Calculated properties

We ran optB88-vdW//r2SCAN+rVV10 on tricarbonyl(trimethylenemethane)ruthenium adsorbed on a full inhibitor layer of ethanol (bound by EtOH → C2H5O* + ½ H2; 6.7 per nm²), less one molecule per cell, on bare W(110) (1.48 nm² cell) (remark: not checked against measurements; it binds more strongly between the inhibitors; the reference layer relaxed to a lower form) and found that its adsorption energy of the intact molecule, negative when bound is -0.41 eV. We ran HSE06-D3(BJ)//r2SCAN+rVV10 on MoCl5 adsorbed on a full inhibitor layer of (tert-butyl)(dimethylamino)dimethylsilane (bound by SiMe2(tBu)(NMe2) + H* → SiC6H15* + C2H7N; 2.1 per nm²), less one molecule per cell, on amorphous SiO2 surface bearing 4.1 OH groups per nm² (1.45 nm² cell) (remark: not checked against measurements; one patch of a glass that a learned potential made; the slab has a lower form) and found that its adsorption energy of the intact molecule, negative when bound is -0.87 eV. When bis(cyclopentadienyl)dihydridomolybdenum adsorbed on a full inhibitor layer of acetylacetone (enol) (bound by Hacac + OH* → C5H7O2* + H2O; 3.6 per nm²), less one molecule per cell, on amorphous Al2O3 with 7.2 OH per nm² (1.11 nm² cell) is calculated with optB88-vdW//r2SCAN+rVV10 (remark: not checked against measurements; one patch of a glass that a learned potential made; the slab has a lower form), the adsorption energy of the intact molecule, negative when bound is -0.83 eV. We ran r2SCAN+rVV10 on tetrakis(dimethylamido)hafnium adsorbed on a full inhibitor layer of trimethoxy(propyl)silane (bound by Si(nPr)(OMe)3 → SiC6H15O3* + ½ H2; 1.9 per nm²), less one molecule per cell, on clean ruthenium (0001) surface (1.57 nm² cell) (remark: not checked against measurements) and found that its adsorption energy of the intact molecule, negative when bound is -2.05 eV. We ran ωB97M-V//r2SCAN+rVV10 on MoO2Cl2 adsorbed on a full inhibitor layer of methanesulfonic acid (bound by MeSO3H + NH2* → CH3SO3* + NH3; 3.4 per nm²), less one molecule per cell, on a-Si3N4 surface bearing 4.3 NH2 groups and 4.3 NH groups per nm² (1.16 nm² cell) (remark: not checked against measurements; one patch of a glass that a learned potential made; the slab has a lower form) and found that its adsorption energy of the intact molecule, negative when bound is -1.05 eV. We ran rev-vdW-DF2//r2SCAN+rVV10 on diethylzinc adsorbed on clean TiN(100) (1.16 nm² cell) (remark: not checked against measurements) and found that its adsorption energy of the intact molecule, negative when bound is -0.91 eV. When bis(ethylcyclopentadienyl)ruthenium adsorbed on a full inhibitor layer of butylphosphonic acid (bound by BuPO3H2 + OH* → PC4H10O3* + H2O; 3.3 per nm²), less one molecule per cell, on amorphous HfO2 surface bearing 6.7 OH groups per nm² (1.19 nm² cell) is calculated with ωB97M-V//r2SCAN+rVV10 (remark: not checked against measurements; one patch of a glass that a learned potential made), the adsorption energy of the intact molecule, negative when bound is -1.40 eV. When Mo(CO)6 adsorbed on a full inhibitor layer of 2,2,6,6-tetramethyl-3,5-heptanedione (enol) (bound by Hthd → C11H19O2* + ½ H2; 1.3 per nm²), less one molecule per cell, on clean molybdenum (110) surface (1.54 nm² cell) is calculated with r2SCAN+rVV10 (remark: not checked against measurements; the adsorbed molecule has taken so much charge that it has all but reacted), the adsorption energy of the intact molecule, negative when bound is -5.40 eV. When HfI4 adsorbed on bare Cu(111) (0.88 nm² cell) is calculated with r2SCAN+rVV10, the adsorption energy of the intact molecule, negative when bound is -2.83 eV.